Mo₃Al [Cmcm] (keeping the Ta₃Al lattice) was studied in OFR2 (remark: doubtful: a control may not isolate what it is meant to, or may not be quite as described), where its density of states within about 0.2 eV of the Fermi level equals 0.603 states/eV per atom.
SiGeS2Se2 [P21] was studied in LDA, where its electron effective mass equals 0.80 m_e.
Within PBEsol, Ga₂AlP₃ [I4̄m2] (at 1.5 GPa) is found to have a lowest optical phonon at the zone centre (negative if imaginary) of 93.09 cm⁻¹, a mean lattice thermal conductivity at 300 K of 47.11 W/(m K), a lattice thermal conductivity across the c axis at 300 K of 50.13 W/(m K) and a mean lattice thermal conductivity at 300 K with a single isotope of each element of 48.35 W/(m K).
Ti₂PtAl₃ [Cmmm] was studied in HSE06, where its density of states within about 0.2 eV of the Fermi level equals 0.347 states/eV per atom, its shear modulus (Hill average) equals 83.13 GPa, its Young's modulus (Hill average) equals 209.9 GPa, its Poisson's ratio (Hill average) equals 0.263, its longitudinal speed of sound in a polycrystal equals 6.196 km/s and its transverse speed of sound in a polycrystal equals 3.516 km/s.
Ge₁₁C [P3m1] was studied in HSE06, where its calculated band gap equals 0.00 eV.
CoNi₃Pd₂ [P3m1] (keeping the CoNi₃Cu₂ lattice) was studied in r2SCAN, where its mean distance to the nearest neighbour equals 2.402 Å and its mean distance from the Pd site to its 12 nearest neighbours equals 2.560 Å.
Within optPBE-vdW, TaAlB [Cmcm] is found to have a volume of 12.7 Å³/atom.
Within PBEsol, Zr₈FeNiCo₂ [P422] is found to have a longitudinal speed of sound in a polycrystal of 4.548 km/s, a transverse speed of sound in a polycrystal of 1.836 km/s and an elastic Debye temperature of 237.5 K.